Computed values

Mg2Ir3Ga in No. 166, constrained to the Mg2Co3Ga lattice
functional: LDA
calculated band gap: 0.00 eV

ordered In2Al0.5Ga2.5As4Bi in No. 5, sheared by +0.75% between the [010] and [100] axes
functional: r2SCAN
mean distance to the nearest neighbour: 2.544 Å
shortest distance from As to its first shell of neighbours: 2.489 Å
longest distance from As to its first shell of neighbours: 2.642 Å

RuCu3Al4 in No. 123
functional: MACE-MPA-0 (machine-learned potential)
bulk modulus: 148 GPa

C2H4N2S2 in No. 14
functional: r2SCAN+D3(BJ)
remark: doubtful
hole mass (harmonic mean over directions): 2.779 m_e

C26H16O2 in No. 13
functional: SevenNet-0+D3(BJ) (machine-learned potential)
volume: 9.1 Å³ per atom

ordered Mg0.8Cd0.2Te in No. 156
functional: HSEsol
calculated smallest direct gap: 2.320 eV

InB3AsSb3 in No. 25
functional: HSE06
calculated band gap: 0.00 eV

ScRh4Ga3 in No. 47
functional: LDA (VWN)
density of states within about 0.2 eV of the Fermi level: 0.315 states/eV per atom